Calculated properties

compound, space group, method, ratio of absorption cross-section to particle volume for a small sphere suspended in water at wavelengths of 400 to 700 nm [μm²/μm³], ratio of absorption cross-section to particle volume for a small sphere suspended in water at wavelengths of 700 to 1350 nm [μm²/μm³]
tetragonal LiPd5Tl2, "I4/mmm, #139", r²SCAN, 19, 3.5
trigonal Nb3S4, "P-3m1, #164", r2SCAN+rVV10, 12, 7.9
monoclinic Cu4Zn5Si, "C2/m, #12", r²SCAN, 15, 2.8
hexagonal TmIrSn, "P-62m, #189", r²SCAN, 11, 7.5